interstitial H near the SiO2/Si(111) interface, 0.8 Å into the amorphous SiO2 from interface 2, bonded to 1 O at charge +1, bonded to 1 Si at charge -1; DFT (r2SCAN) (remark: one site in one model; the same calculation in HSE06 missed its lab check); transition level above valence band of Si (+1/-1) 0.44 eV
interstitial oxygen near the interfaces of a HfO2/SiO2 bilayer dielectric on Si(001), 0.1 Å into the amorphous SiO2 from interface 2, the first interface of SiO2 with HfO2, bonded to 1 Hf + 1 O + 1 Si at charge 0, bonded to 1 Hf + 1 Si at charge -2; hybrid DFT (HSE06) (remark: one site in one model; one charge is only metastable; the defect moves or rebonds away from this site; its depth differs with its charge; this method missed its lab check); transition level above valence band of Si (0/-2) -1.49 eV; transition level below conduction band of Si (0/-2) 2.61 eV; transition level above valence band of amorphous SiO2 (0/-2) 2.02 eV; transition level below conduction band of amorphous SiO2 (0/-2) 5.45 eV; transition level above valence band of amorphous HfO2 (0/-2) 1.71 eV; transition level below conduction band of amorphous HfO2 (0/-2) 3.85 eV
interstitial O near the HfO2/Si(001) interface, 0.9 Å into the amorphous HfO2 from interface 2, the lower (001) face of Si against HfO2, bonded to 1 Hf + 1 Si at charge 0, bonded to 1 Hf + 1 Si at charge -2; HISS (remark: one site in one model; one charge is only metastable; its rebonding leaves an atom further out short of a bond; the defect moves or rebonds away from this site; the same calculation in HSE06 missed its lab check); transition level above valence band of Si (0/-1) 3.69 eV
interstitial Si near the interface of Si4O5N2 on Si(001), 4.4 Å into the amorphous Si4O5N2 from interface 1, bonded to 1 N + 1 O at charge +2, bonded to 1 H + 1 N + 1 O + 1 Si at charge 0; DFT (r2SCAN) (remark: one site in one model; one charge is only metastable; the defect moves or rebonds away from this site; the same calculation in HSE06 missed its lab check); transition level above valence band of Si (+2/0) -1.41 eV; transition level above valence band of Si (+1/0) -2.15 eV
vacant O site near the junction of Al2O3 with the (001) surface of Si, 0.5 Å into the amorphous Al2O3 from interface 2, the lower (001) face of Si against Al2O3, at a site bonded to 1 Al + 1 Si; hybrid DFT (HSE06) (remark: one site in one model; one charge is only metastable; includes a wider rearrangement of the stack; not converged with the cell's size; a lower structure may be missing; this method missed its lab check); transition level above valence band of Si (+2/0) -0.27 eV; transition level below conduction band of Si (+2/0) 1.40 eV; transition level above valence band of amorphous Al2O3 (+2/0) 3.12 eV; transition level below conduction band of amorphous Al2O3 (+2/0) 2.32 eV
an O vacancy near the interface of ZrO2/SiO2 on Si(001), 3.7 Å into the amorphous ZrO2 from interface 3, the second interface of SiO2 with ZrO2, at a site bonded to 3 Zr; hybrid DFT (HSE06) (remark: one site in one model; a lower structure may be missing; this method missed its lab check); transition level above valence band of Si (+2/0) 0.59 eV; transition level below conduction band of Si (+2/0) 0.53 eV; transition level above valence band of amorphous ZrO2 (+2/0) 3.83 eV; transition level below conduction band of amorphous ZrO2 (+2/0) 1.23 eV; transition level above valence band of amorphous SiO2 (+2/0) 4.44 eV; transition level below conduction band of amorphous SiO2 (+2/0) 3.03 eV
interstitial oxygen near the interfaces of a Hf0.5Zr0.5O2/SiO2 bilayer dielectric on Si(001), 0.1 Å into the Si from interface 4, the lower (001) face of Si against SiO2, bonded to 2 Si at charge 0, bonded to 2 Si at charge -2; DFT (r2SCAN) (remark: one site in one model; one charge is only metastable; the defect moves or rebonds away from this site; not converged with the cell's size; the same calculation in HSE06 missed its lab check); transition level above valence band of Si (0/-1) 1.80 eV